Calculated properties

HSE06 predicts that a sulfur-on-oxygen substitution (5-fold site) in Rb2Sb2Al2O7 (space group P-3m1) (on 1 of 14 sublattice sites) has a lattice constant a of 5.759 Å, a lattice constant c of 8.834 Å, a mean distance from the doped site to its 2 nearest neighbours of 2.324 Å and a change in volume per atom of 5.567 %.

r2SCAN gives Te substituting for As (site 2 of 4) in Al3B3As4Sb2 (space group P3m1) (1 in 12) a lattice constant a of 3.847 Å, a lattice constant c of 19.08 Å, a mean distance from the doped site to its 4 nearest neighbours of 2.645 Å and a change in volume per atom of 1.753 %.

PBEsol gives Rb2NaLaF6 (space group I4/m) a lattice constant a of 6.348 Å, a lattice constant c of 9.231 Å, a density of 3.990 g/cm³, a mean distance to the nearest neighbour of 2.416 Å and a shortest distance between two atoms of 2.302 Å.

r2SCAN predicts that a mercury-on-aluminum substitution in CsAlF4 (space group P-62m) (on 1 of 6 sublattice sites) has a lattice constant a of 9.591 Å, a lattice constant c of 3.793 Å, a mean distance from the doped site to its 6 nearest neighbours of 2.157 Å and a change in volume per atom of 4.524 %.